When perovskite SrTiO3 with 2 Na for Sr and 2 Nb for Ti in 8 formula units (one quasi-random cell, stress-free, space group P1) is calculated with r²SCAN+rVV10 (remark: not checked against measurements; functionals give different space groups), the ECoN(Sr) is 10.7, the largest strontium shift from the ideal position is 0.19 Å, the mean titanium–ligand distance is 1.945 Å, the smallest nearest-neighbor distance around Ti is 1.840 Å, the ECoN(Ti) is 5.7 and the largest titanium shift from the ideal position is 0.16 Å.